Calculated properties

Calculations on CaMnCl6 in C2 with HISS yield a CBM effective mass of 1.34 m_0.

With SG4, we obtain for a sheet of SnTeS4 in C2/m (1 layer) a CBM effective mass of 0.41 m_0.

With LDA, we obtain for SrY2F8 in C2, no. 5 a CBM effective mass of 0.76 m_0.

With LDA, we obtain for Ba2Ca7Se3Te6 in Cm, no. 8 (remark: doubtful) a CBM effective mass of 0.34 m_0.

Calculations on Cu2O3 in Fdd2 with r²SCAN yield a CBM effective mass of 1.14 m_0.

Calculations on K4Ca4AsP3 in I4mm, no. 107 with r²SCAN yield a CBM effective mass of 0.31 m_0.

With r²SCAN+D4, we obtain for ordered GaSe0.75S0.25 in Pmc21, no. 26 a CBM effective mass of 0.28 m_0.

Calculations on BeZnGe2As4 in I-4, no. 82 with r²SCAN yield a CBM effective mass of 0.21 m_0.

With r²SCAN, we obtain for Ba2Ca2P2O in I4/mmm a CBM effective mass of 0.26 m_0.

With LDA, we obtain for CsHSe in P21/m, no. 11 a CBM effective mass of 0.33 m_0.

With HLE17, we obtain for AlSiS3 in P-31m, no. 162 a CBM effective mass of 0.35 m_0.

With rVV10, we obtain for Pd3V2S8 in P-3m1, no. 164 a CBM effective mass of 0.94 m_0.

Calculations on SnGeS2Se2 in Cm, no. 8 with HSE06+D3 (remark: doubtful: differences from other cells or methods may come from unequal k-meshes, smearings or other settings) yield a CBM effective mass of 0.40 m_0.

With r²SCAN, we obtain for LaBiO3 in Pnma, no. 62 (remark: doubtful) a CBM effective mass of 0.98 m_0.

Calculations on ZrVO4F in C2/m, no. 12 with PBEsol yield a CBM effective mass of 1.60 m_0.

With mBJ, we obtain for Ag2CdSnTe3Se in Cm, no. 8 a CBM effective mass of 0.11 m_0.

With PBEsol, we obtain for FrAgSnCl6 in P312, no. 149 a CBM effective mass of 0.92 m_0.

With r²SCAN, we obtain for Ba3SrPd4Te4 in C2 a CBM effective mass of 0.19 m_0.

With r²SCAN+D3(BJ), we obtain for Bi2InO4F in C2/m, no. 12 a CBM effective mass of 0.49 m_0.

Calculations on a sheet of ZrSn4S10 in C2/m (1 layer) with EV93 yield a CBM effective mass of 1.01 m_0.

Calculations on CaPb2Te3 in P-3m1, no. 164 with LDA yield a CBM effective mass of 0.15 m_0.

Calculations on Zn3As2O8 in P-1, no. 2 with r²SCAN+D3(BJ) yield a CBM effective mass of 0.33 m_0.

With r²SCAN, we obtain for TaIrO4 in C2/m a CBM effective mass of 0.63 m_0.

With mBJ, we obtain for Cs2K2Mg4SbAs3 in I4mm, no. 107 a CBM effective mass of 0.28 m_0.